Relaxed structures from a DFT study of In on Hf's site near the interface of amorphous HfO2 on amorphous InGaZn4O7

They can include metastable forms and reference structures, such as a clean host or a free molecule. Learned potentials proposed many of the starting structures, and made any amorphous part.

A periodic cell (Ga11Hf39In12O157Zn44, net moment 1 μB), relaxed in r2SCAN:
263
Lattice="11 0 0 0 11 0 0 0 26.5684" pbc="T T T"
O 4.396 8.609 0.148
O 10.955 7.11 0.558
O 2.945 6.49 0.695
In 1.423 2.507 0.857
O 6.767 8.965 0.932
O 9.718 9.482 0.869
Zn 0.151 10.771 1.041
Zn 7.352 7.114 1.122
O 6.177 5.562 1.341
Zn 5.941 1.779 1.422
O 1.872 9.973 1.446
O 1.281 4.472 1.494
Zn 2.865 8.372 1.471
O 5.168 10.99 1.511
In 8.001 10.492 1.602
O 10.837 1.555 2.028
Zn 4.427 6.031 1.991
Zn 3.325 0.071 2.14
Zn 10.17 7.919 2.18
O 7.792 1.431 2.323
O 2.607 1.858 2.48
O 5.375 3.24 2.527
Zn 5.532 9.144 2.514
O 8.885 4.12 2.685
Zn 6.908 4.357 2.713
Ga 9.289 2.358 2.788
O 8.427 7.26 2.789
O 4.236 7.808 2.898
Zn 1.472 5.182 3.231
O 3.458 5.416 3.622
O 7.046 9.956 3.583
Zn 0.979 1.844 3.722
In 3.729 3.212 3.728
O 0.113 6.514 3.654
O 10.258 9.184 3.906
O 3.988 10.593 3.997
In 9.038 5.715 4.126
Zn 5.79 0.244 4.374
O 1.717 3.528 4.447
O 9.959 1.883 4.522
Zn 8.214 8.705 4.473
O 7.077 4.888 4.623
Ga 3.611 7.042 4.629
O 2.188 8.363 4.568
Zn 10.147 10.944 4.732
Ga 0.401 7.965 4.767
O 5.037 2.075 5.014
O 1.269 0.304 5.091
Ga 2.741 10.04 5.162
Zn 6.373 3.37 5.496
O 8.272 7.202 5.672
O 5.05 7.389 5.722
Zn 1.049 4.702 5.92
O 10.048 4.971 5.863
Zn 9.567 3.078 6.115
Zn 6.525 6.153 6.108
O 8.891 10.387 6.102
O 2.389 6.11 6.252
O 6.01 10.858 6.371
Ga 1.183 1.367 6.638
O 0.091 7.944 6.572
O 7.773 2.428 6.728
Zn 5.364 8.997 6.75
Zn 4.678 1.316 6.755
Ga 7.692 0.509 6.934
O 0.466 3.014 6.926
O 5.346 4.511 6.877
O 3.3 9.506 6.876
In 9.464 6.59 7.332
O 2.856 1.145 7.386
Zn 10.21 9.579 7.378
Zn 3.712 5.318 7.483
Zn 1.991 7.681 7.549
O 0.081 0.332 7.695
O 7.621 5.543 7.967
O 6.348 8.358 8.347
In 6.577 3.671 8.425
O 5.234 2.029 8.488
Ga 2.67 10.477 8.459
O 7.703 0.284 8.745
Zn 0.645 3.9 8.724
O 10.688 5.583 8.727
O 9.403 8.401 8.748
O 3.488 6.919 8.836
O 1.444 9.12 8.814
O 2.609 4.166 8.876
Zn 3.321 2.377 9.2
Ga 0.235 0.944 9.438
Zn 4.636 8.371 9.461
Zn 5.744 0.566 9.627
In 6.738 6.479 9.612
O 4.196 10.267 9.585
O 2.041 0.796 9.818
O 10.672 2.615 9.81
In 7.709 9.36 9.8
O 5.346 4.909 10.017
In 10.954 8.96 10.318
Zn 8.272 1.369 10.426
O 7.369 3.134 10.4
In 3.289 5.528 10.446
O 10.101 10.895 10.38
Ga 10.286 5.934 10.464
O 8.434 6.135 10.873
O 6.054 8.015 10.861
O 4.084 2.11 11.022
O 6.904 0.002 11.09
O 0.554 7.122 11.058
Zn 5.577 3.371 11.363
In 3.322 0 11.523
O 8.945 8.877 11.493
Zn 8.418 4.282 11.632
O 10.42 4.566 11.715
Zn 10.767 2.641 11.774
O 1.576 9.806 11.907
O 2.292 4.603 12.071
O 3.708 6.914 12.066
Zn 2.066 7.97 12.178
Zn 9.408 10.64 12.246
O 9.08 1.613 12.29
Zn 2.752 2.675 12.392
Zn 8.298 7.403 12.55
Ga 5.157 7.962 12.588
O 4.705 9.756 12.574
Zn 6.369 10.798 12.939
O 1.023 1.831 12.956
Zn 0.565 5.455 13.066
O 5.135 4.027 13.154
O 3.71 0.957 13.442
O 6.546 7.023 13.405
O 8.176 4.11 13.549
Zn 3.477 5.125 13.618
Zn 1.039 10.873 13.684
O 6.535 1.631 13.774
O 1.391 7.119 13.773
Ga 8.27 2.282 13.87
O 9.553 6.666 13.867
O 10.205 9.976 13.869
Zn 6.477 5.086 13.976
O 7.17 9.587 14.247
Zn 10.743 8.127 14.322
O 2.951 3.216 14.39
O 10.934 4.268 14.617
Zn 4.071 10.274 14.598
Hf 4.803 2.245 14.681
O 4.507 8.197 14.68
O 2.182 9.721 14.865
Hf 1.137 2.695 14.981
O 9.325 1.526 15.174
Hf 9.279 5.252 15.328
O 3.111 5.76 15.439
Hf 2.576 7.715 15.423
Hf 8.726 10.335 15.359
Hf 6.5 7.841 15.512
O 0.981 0.851 15.577
O 7.269 5.89 15.6
O 4.736 0.696 16.006
O 5.117 3.778 16.033
O 0.633 7.951 16.147
O 8.453 8.349 16.102
O 8.206 3.747 16.213
O 7.505 0.487 16.502
O 10.227 10.007 16.615
O 1.832 3.313 16.803
O 5.849 9.127 16.944
Hf 1.295 10.273 16.851
O 5.402 6.591 17.007
Hf 3.389 4.641 17.132
O 9.809 6.02 17.105
Hf 8.721 2.051 17.224
O 2.894 8.775 17.183
Hf 6.607 4.73 17.372
Hf 10.072 8.028 17.446
Hf 5.822 0.094 17.674
O 1.933 0.693 18.057
O 10.257 3.516 18.078
Hf 4.496 7.973 18.178
O 10.163 1.032 18.294
O 7.272 2.91 18.331
O 2.96 6.233 18.314
Hf 0.915 2.301 18.511
O 4.899 4.297 18.495
O 0.305 9.372 18.628
O 7.706 5.844 18.761
O 7.532 0.324 18.949
O 8.736 8.655 18.917
O 4.821 9.847 18.96
O 5.13 1.552 19.16
O 2.331 3.792 19.207
Hf 9.588 5.101 19.192
O 0.256 6.793 19.308
Hf 9.361 10.595 19.556
O 5.62 7.372 19.834
Hf 4.195 3.205 20.076
Hf 1.86 5.666 20.074
Hf 7.199 1.976 20.283
Hf 7.654 7.626 20.266
O 8.644 3.634 20.411
Hf 1.065 8.767 20.351
O 0.629 1.987 20.52
O 2.329 10.3 20.506
O 2.736 7.562 20.639
In 4.345 10.959 20.588
O 8.975 1.111 20.848
O 10.958 4.651 20.751
O 8.974 6.371 20.985
O 5.91 3.407 21.115
O 10.858 10.324 21.052
O 3.301 1.718 21.208
O 3.587 5.004 21.178
O 8.348 9.5 21.287
O 6.233 0.517 21.436
Hf 10.013 2.716 21.567
Hf 4.691 7.391 21.667
Hf 1.605 0.69 21.81
O 4.704 9.379 22
O 6.733 7.941 22.145
O 10.963 7.973 22.062
O 1.405 5.928 22.328
Hf 10.256 5.871 22.472
O 7.889 2.525 22.742
O 5.761 5.867 22.677
Hf 6.613 10.003 22.659
Hf 9.888 9.817 22.829
O 10.869 1.158 22.957
Hf 6.538 4.04 22.951
O 1.655 9.724 23.01
O 1.806 3.308 23.055
Hf 3.03 4.746 23.146
O 10.341 3.916 23.208
O 3.553 7.165 23.367
Hf 1.548 7.713 23.444
O 8.28 5.399 23.529
O 4.653 3.477 23.645
O 8.297 10.829 23.591
O 2.377 0.991 23.785
O 8.866 8.191 23.76
Hf 7.108 7.062 24.094
O 5.739 0.609 24.253
Hf 0.592 2.466 24.476
O 10.997 6.698 24.493
O 6.089 8.871 24.514
Hf 7.753 1.441 24.648
O 10.791 9.637 24.73
Hf 4.046 1.853 24.792
Zn 9.144 4.083 24.862
O 2.505 5.611 24.933
O 7.152 3.517 25.032
Hf 1.843 10.418 25.006
O 9.533 2.132 25.123
O 5.605 6.111 25.28
O 2.175 8.4 25.266
Hf 3.901 7.143 25.497
Hf 9.86 8.069 25.639
O 2.46 2.841 25.661
O 3.677 0.018 25.755
O 0.021 4.071 25.752
O 8.182 7.004 25.922
O 0.792 0.866 26.033
Hf 5.569 10.16 26.06
O 7.297 0.365 26.336
O 5.207 2.63 26.349
Zn 5.921 4.447 26.292
Hf 1.099 5.632 26.42

A periodic cell (Ga11Hf39In12O157Zn44, net moment 1 μB), relaxed in r2SCAN:
263
Lattice="11 0 0 0 11 0 0 0 26.5684" pbc="T T T"
O 4.402 8.613 0.181
O 10.97 7.106 0.544
O 2.971 6.477 0.676
O 9.74 9.485 0.837
In 1.46 2.488 0.852
O 6.801 8.956 0.904
Zn 0.199 10.752 1.046
Zn 7.358 7.09 1.106
O 6.195 5.533 1.32
Zn 5.913 1.784 1.42
O 1.307 4.457 1.493
Zn 2.87 8.352 1.477
O 5.182 10.97 1.522
O 1.87 9.941 1.579
In 8.014 10.505 1.562
O 10.864 1.548 2.023
Zn 4.445 6.004 1.972
Zn 3.346 0.051 2.176
Zn 10.187 7.915 2.166
O 7.815 1.433 2.29
O 2.631 1.847 2.485
Zn 5.561 9.129 2.487
O 5.402 3.229 2.572
O 8.911 4.112 2.684
Zn 6.933 4.348 2.7
Ga 9.311 2.347 2.772
O 8.445 7.247 2.777
O 4.273 7.788 2.893
Zn 1.485 5.165 3.234
O 3.466 5.411 3.621
O 7.069 9.952 3.567
Zn 0.995 1.827 3.719
In 3.744 3.203 3.738
O 0.126 6.499 3.654
O 10.268 9.166 3.904
O 4.009 10.574 4.028
In 9.056 5.702 4.123
Zn 5.811 0.223 4.379
Zn 8.22 8.672 4.431
O 9.967 1.869 4.514
O 1.729 3.513 4.455
O 7.098 4.876 4.625
Ga 3.645 7.043 4.601
O 2.205 8.34 4.58
Zn 10.146 10.93 4.719
Ga 0.414 7.95 4.765
O 5.044 2.053 5.03
O 1.277 0.289 5.098
Ga 2.746 10.022 5.171
Zn 6.374 3.359 5.478
O 8.283 7.195 5.668
O 5.055 7.373 5.737
Zn 1.055 4.681 5.927
O 10.055 4.957 5.87
Zn 9.568 3.062 6.103
Zn 6.538 6.138 6.099
O 8.908 10.399 6.115
O 2.377 6.084 6.282
O 6.021 10.841 6.386
Ga 1.188 1.348 6.644
O 0.095 7.937 6.573
O 7.776 2.422 6.737
Zn 4.679 1.295 6.762
Zn 5.371 8.986 6.75
Ga 7.699 0.505 6.944
O 0.459 2.989 6.933
O 5.355 4.5 6.878
O 3.297 9.493 6.891
In 9.472 6.575 7.329
O 2.858 1.136 7.407
Zn 10.204 9.562 7.373
Zn 3.715 5.297 7.48
Zn 1.991 7.655 7.553
O 0.121 0.288 7.716
O 7.629 5.533 7.972
In 6.587 3.655 8.418
O 6.351 8.351 8.36
O 5.238 2.018 8.497
Ga 2.656 10.457 8.467
Zn 0.643 3.891 8.722
O 10.688 5.578 8.747
O 7.711 0.278 8.758
O 9.409 8.391 8.76
O 2.605 4.151 8.881
O 3.499 6.901 8.85
O 1.467 9.075 8.851
Zn 3.318 2.361 9.197
Ga 0.231 0.929 9.449
Zn 4.63 8.365 9.456
Zn 5.742 0.544 9.616
In 6.728 6.466 9.606
O 4.192 10.256 9.594
O 2.035 0.771 9.836
O 10.664 2.602 9.806
In 7.714 9.351 9.804
O 5.34 4.9 10.027
In 10.954 8.941 10.328
Zn 8.247 1.363 10.447
O 7.358 3.13 10.413
In 3.282 5.516 10.449
O 10.108 10.879 10.403
Ga 10.268 5.917 10.48
O 8.415 6.128 10.885
O 6.041 7.996 10.867
O 4.058 2.113 11.031
O 0.516 7.109 11.116
O 6.887 10.986 11.094
Zn 5.558 3.361 11.361
O 8.926 8.873 11.511
In 3.312 10.987 11.519
Zn 8.385 4.28 11.66
O 10.384 4.549 11.734
Zn 10.731 2.629 11.763
O 1.573 9.781 11.94
O 2.251 4.603 12.057
O 3.701 6.888 12.118
Zn 2.048 7.942 12.23
O 9.054 1.605 12.313
Zn 9.401 10.636 12.257
Zn 2.706 2.682 12.378
Zn 8.287 7.39 12.556
Ga 5.16 7.955 12.574
O 4.689 9.741 12.593
O 0.989 1.813 12.941
Zn 6.348 10.809 12.942
Zn 0.501 5.467 13.095
O 5.094 4.026 13.158
O 3.677 0.949 13.429
O 6.532 7.028 13.439
O 8.135 4.118 13.582
Zn 3.425 5.142 13.594
Zn 1.046 10.82 13.686
O 6.517 1.65 13.751
O 1.387 7.097 13.837
Ga 8.259 2.284 13.909
O 9.544 6.635 13.861
O 10.181 9.964 13.893
Zn 6.429 5.08 14
O 7.133 9.605 14.265
O 2.878 3.209 14.398
Zn 10.718 8.105 14.357
Hf 4.761 2.262 14.63
O 10.882 4.27 14.649
Zn 4.058 10.283 14.604
O 4.511 8.23 14.756
Hf 1.04 2.64 14.944
O 2.196 9.681 14.898
O 9.398 1.578 15.185
Hf 9.23 5.248 15.35
O 3.149 5.742 15.438
Hf 8.712 10.34 15.358
O 0.978 0.79 15.546
Hf 2.593 7.698 15.493
Hf 6.458 7.833 15.53
O 7.173 5.878 15.661
O 4.713 0.735 15.98
O 5.08 3.758 16.037
O 8.503 8.296 16.004
O 8.176 3.744 16.243
O 0.623 7.991 16.178
O 7.485 0.627 16.384
O 10.165 10.025 16.656
O 1.76 3.242 16.776
O 6.244 9.406 16.851
Hf 1.265 10.256 16.858
Hf 3.328 4.513 17.059
O 9.799 6.015 17.123
O 5.345 6.878 17.102
Hf 8.726 2.06 17.283
O 2.849 8.759 17.257
Hf 6.59 4.703 17.431
Hf 10.033 8.028 17.439
Hf 5.859 0.261 17.628
O 1.955 0.667 18.039
O 10.248 3.51 18.092
O 2.84 6.128 18.2
O 10.213 1.029 18.278
O 7.249 2.957 18.368
Hf 4.192 7.783 18.448
Hf 0.916 2.264 18.507
O 4.846 4.33 18.479
O 0.245 9.381 18.659
O 4.897 9.777 18.724
O 7.631 0.469 18.846
O 7.682 5.822 18.75
O 8.675 8.678 18.857
O 5.106 1.556 19.124
O 2.327 3.75 19.188
Hf 9.564 5.094 19.197
O 0.303 6.832 19.346
Hf 9.402 10.58 19.537
O 5.647 7.371 19.879
Hf 4.192 3.202 20.096
Hf 1.843 5.601 20.065
Hf 7.661 7.685 20.288
Hf 1.067 8.718 20.337
Hf 7.24 1.996 20.354
O 8.678 3.638 20.421
O 2.896 7.554 20.361
O 2.366 10.247 20.427
In 4.364 10.906 20.434
O 0.676 1.966 20.515
O 10.982 4.643 20.724
O 9.028 1.099 20.838
O 9.005 6.405 20.924
O 10.91 10.316 21.037
O 5.911 3.43 21.102
O 3.337 1.665 21.168
O 3.571 4.984 21.155
O 8.399 9.495 21.23
O 6.239 0.473 21.335
Hf 10.074 2.7 21.56
Hf 4.731 7.418 21.709
Hf 1.654 0.637 21.791
O 4.689 9.417 21.938
O 10.951 7.999 22.073
O 6.739 8.004 22.173
O 1.433 6.009 22.256
Hf 10.24 5.877 22.451
O 7.834 2.494 22.654
O 5.749 5.892 22.68
Hf 6.533 10.078 22.722
Hf 9.86 9.858 22.8
O 10.905 1.141 22.92
O 1.793 3.364 23.031
Hf 6.577 4.071 22.966
O 1.764 9.705 22.964
Hf 3.042 4.769 23.143
O 10.322 3.924 23.186
O 3.523 7.212 23.339
O 8.292 5.485 23.419
Hf 1.505 7.729 23.493
O 8.277 10.873 23.539
O 4.661 3.502 23.64
O 2.374 1.024 23.761
O 8.825 8.275 23.799
Hf 7.118 7.073 24.102
O 5.736 0.564 24.193
Hf 0.599 2.463 24.46
O 10.951 6.686 24.472
O 5.988 8.841 24.519
Hf 7.78 1.5 24.642
O 10.856 9.594 24.65
Hf 4.076 1.896 24.835
Zn 9.18 4.122 24.891
O 2.474 5.673 24.898
O 7.226 3.579 24.962
Hf 1.878 10.438 24.96
O 9.577 2.069 25.063
O 5.6 6.106 25.276
O 2.19 8.428 25.29
Hf 3.924 7.175 25.485
O 2.432 2.871 25.628
Hf 9.859 8.086 25.63
O 3.684 0.022 25.747
O 0.015 4.074 25.748
O 8.206 6.977 25.911
O 0.834 0.84 26.038
Hf 5.564 10.166 26.065
O 7.296 0.365 26.294
O 5.167 2.579 26.349
Zn 5.935 4.392 26.257
Hf 1.111 5.619 26.426

A periodic cell (Ga11Hf39In12O157Zn44, charge +1), relaxed in r2SCAN:
263
Lattice="11 0 0 0 11 0 0 0 26.5684" pbc="T T T"
O 4.378 8.633 0.187
O 10.986 7.133 0.51
O 2.953 6.516 0.692
O 9.749 9.497 0.774
In 1.473 2.468 0.861
O 6.798 8.965 0.891
Zn 0.224 10.736 1.046
Zn 7.371 7.099 1.079
O 6.198 5.547 1.312
Zn 5.926 1.79 1.418
O 1.319 4.444 1.488
Zn 2.876 8.363 1.52
In 8.027 10.506 1.538
O 5.177 10.98 1.523
O 1.861 9.934 1.658
O 10.878 1.539 2.014
Zn 4.449 6.015 1.968
Zn 10.194 7.917 2.137
Zn 3.352 0.047 2.202
O 7.828 1.427 2.281
O 2.642 1.845 2.493
Zn 5.578 9.126 2.487
O 5.42 3.231 2.576
O 8.922 4.111 2.663
Zn 6.945 4.357 2.687
Ga 9.322 2.346 2.758
O 8.458 7.245 2.753
O 4.296 7.786 2.904
Zn 1.493 5.151 3.236
O 3.473 5.405 3.612
O 0.133 6.489 3.633
O 7.085 9.95 3.555
Zn 1.004 1.819 3.726
In 3.759 3.201 3.74
O 10.276 9.156 3.878
O 4.024 10.563 4.041
In 9.073 5.695 4.105
Zn 5.827 0.217 4.375
Zn 8.229 8.654 4.407
O 9.978 1.863 4.5
O 1.741 3.503 4.46
O 7.119 4.864 4.618
Ga 3.657 7.029 4.602
O 2.215 8.321 4.576
Ga 0.42 7.939 4.745
Zn 10.154 10.92 4.689
O 5.057 2.04 5.028
O 1.279 0.272 5.101
Ga 2.749 10.005 5.167
Zn 6.387 3.347 5.46
O 8.301 7.181 5.652
O 5.065 7.348 5.741
Zn 1.066 4.658 5.935
O 10.071 4.941 5.857
Zn 9.576 3.05 6.09
Zn 6.556 6.122 6.09
O 8.926 10.394 6.096
O 2.389 6.062 6.284
O 6.034 10.829 6.385
O 0.104 7.918 6.556
Ga 1.191 1.323 6.652
O 7.787 2.406 6.736
Zn 5.391 8.973 6.724
Zn 4.686 1.286 6.758
Ga 7.715 0.49 6.928
O 0.458 2.963 6.947
O 5.365 4.473 6.874
O 3.307 9.463 6.883
In 9.489 6.544 7.314
Zn 10.213 9.544 7.34
O 2.867 1.111 7.405
Zn 3.731 5.277 7.476
Zn 2.01 7.636 7.533
O 0.132 0.263 7.735
O 7.644 5.502 7.96
O 6.37 8.318 8.333
In 6.601 3.621 8.402
O 5.245 1.991 8.508
Ga 2.678 10.427 8.455
O 7.734 0.252 8.747
Zn 0.645 3.844 8.74
O 9.414 8.365 8.727
O 10.663 5.515 8.756
O 1.492 9.039 8.849
O 2.608 4.117 8.889
O 3.508 6.857 8.856
Zn 3.328 2.331 9.201
Zn 4.644 8.327 9.406
Ga 0.259 0.887 9.471
Zn 5.795 0.497 9.577
In 6.747 6.417 9.595
O 4.235 10.229 9.56
O 2.067 0.732 9.837
In 7.716 9.309 9.771
O 10.74 2.559 9.904
O 5.351 4.862 10.027
In 10.935 8.885 10.273
Zn 8.286 1.352 10.429
O 7.374 3.099 10.41
In 3.292 5.454 10.447
O 10.126 10.831 10.41
Ga 10.274 5.85 10.494
O 6.06 7.958 10.832
O 8.421 6.068 10.902
O 4.035 2.111 11.057
O 0.528 7.066 11.078
O 6.934 10.968 11.098
Zn 5.567 3.331 11.354
O 8.915 8.801 11.482
In 3.375 10.98 11.484
Zn 8.408 4.221 11.67
O 10.415 4.507 11.783
Zn 10.798 2.58 11.871
O 1.631 9.759 11.887
O 2.27 4.554 12.112
O 3.705 6.845 12.103
Zn 2.066 7.904 12.119
Zn 9.294 10.583 12.205
O 9.086 1.587 12.321
Zn 2.74 2.628 12.489
Ga 5.16 7.941 12.504
O 4.699 9.718 12.536
Zn 8.255 7.335 12.551
Zn 6.32 10.807 12.933
Zn 0.573 5.447 13.096
O 0.989 1.742 13.186
O 5.127 3.996 13.16
O 3.773 0.947 13.445
O 6.468 7.01 13.445
Zn 1.002 10.754 13.499
O 8.178 4.098 13.602
Zn 3.497 5.137 13.589
O 6.572 1.616 13.821
O 1.343 7.193 13.773
O 10.167 9.985 13.833
Ga 8.309 2.268 13.915
O 9.53 6.639 13.884
Zn 6.452 5.046 14.055
O 7.124 9.589 14.235
Zn 10.673 8.136 14.314
O 2.931 3.176 14.477
Zn 4.006 10.336 14.648
Hf 4.834 2.27 14.702
O 10.989 4.267 14.695
O 4.416 8.341 14.75
O 2.028 9.946 14.976
Hf 1.133 2.692 15.142
O 9.418 1.53 15.21
Hf 8.682 10.369 15.31
Hf 9.278 5.23 15.352
O 3.11 5.86 15.368
Hf 2.529 7.784 15.389
Hf 6.44 7.859 15.508
O 7.28 5.918 15.642
O 5.178 3.847 15.982
O 4.698 0.753 16.061
O 8.409 8.383 16.054
O 8.229 3.729 16.248
O 0.59 8.034 16.166
O 7.471 0.531 16.445
O 1.117 1.198 16.528
O 10.191 10.058 16.557
O 1.869 3.56 16.866
O 5.303 6.589 16.975
O 5.846 9.136 16.965
Hf 1.205 10.191 16.959
Hf 3.457 4.799 17.09
O 9.814 6.041 17.125
O 2.832 8.796 17.2
Hf 8.687 2.009 17.284
Hf 6.624 4.728 17.393
Hf 9.941 8.057 17.398
Hf 5.814 0.117 17.681
O 10.307 3.524 18.115
Hf 4.459 7.991 18.193
O 10.153 1.032 18.328
O 2.949 6.274 18.349
Hf 0.891 2.33 18.426
O 7.272 2.96 18.363
O 4.89 4.307 18.48
O 0.155 9.359 18.624
O 2.004 0.299 18.68
O 7.681 5.874 18.743
O 7.548 0.425 18.89
O 8.624 8.688 18.851
O 4.787 9.88 18.951
O 5.113 1.581 19.147
Hf 9.542 5.123 19.227
O 2.286 3.768 19.304
O 0.284 6.878 19.41
Hf 9.331 10.6 19.565
O 5.593 7.402 19.823
O 2.189 10.535 19.937
Hf 4.182 3.236 20.07
Hf 1.854 5.64 20.123
Hf 7.191 2.019 20.343
Hf 7.617 7.682 20.284
Hf 0.952 8.659 20.333
O 8.636 3.669 20.393
O 0.592 2.011 20.458
In 4.36 0.004 20.577
O 2.711 7.675 20.618
O 10.937 4.683 20.747
O 8.97 1.121 20.854
O 8.967 6.416 20.933
O 10.87 10.346 21.013
O 5.878 3.441 21.123
O 3.271 1.692 21.167
O 3.598 5.084 21.169
O 8.361 9.497 21.226
O 6.234 0.526 21.415
Hf 10.012 2.746 21.553
Hf 4.67 7.419 21.668
Hf 1.548 0.738 21.776
O 10.887 8.005 22.031
O 4.626 9.441 21.97
O 6.68 8.033 22.153
O 1.395 5.988 22.297
Hf 10.218 5.894 22.478
O 7.852 2.55 22.661
O 5.756 5.913 22.652
O 1.806 9.751 22.669
Hf 9.796 9.868 22.763
Hf 6.491 10.085 22.758
O 10.878 1.207 22.904
O 1.785 3.375 23.018
Hf 6.558 4.095 22.974
O 10.306 3.942 23.198
Hf 3.033 4.796 23.159
O 3.521 7.162 23.334
O 8.281 5.504 23.437
Hf 1.523 7.798 23.377
O 8.251 10.894 23.542
O 4.645 3.525 23.649
O 2.364 1.041 23.712
O 8.798 8.305 23.779
Hf 7.088 7.092 24.088
O 5.706 0.586 24.215
O 10.982 6.74 24.424
Hf 0.573 2.522 24.463
O 5.977 8.866 24.529
O 10.932 9.566 24.515
Hf 7.772 1.526 24.65
Hf 4.07 1.922 24.844
Zn 9.148 4.154 24.906
O 2.512 5.634 24.95
Hf 1.88 10.491 24.887
O 7.203 3.592 24.974
O 9.566 2.085 25.078
O 2.248 8.489 25.155
O 5.597 6.135 25.267
Hf 3.903 7.19 25.486
O 2.393 2.865 25.622
Hf 9.877 8.1 25.587
O 3.648 0.046 25.742
O 10.986 4.115 25.738
O 8.229 6.993 25.884
O 0.831 0.81 26.015
Hf 5.539 10.186 26.082
O 7.277 0.392 26.296
Zn 5.919 4.414 26.261
O 5.135 2.604 26.362
Hf 1.119 5.619 26.439
